According to r²SCAN+rVV10, triclinic C22H20Mn2N4O12P2 (P-1, #2) has a shear modulus G of 9.4 GPa, a Young's modulus E of 24.6 GPa, a Poisson ratio of 0.31, a ρ_calc of 1.84 g/cm3, an inverse volume compressibility of 20.4 GPa and a universal anisotropy of 2.1.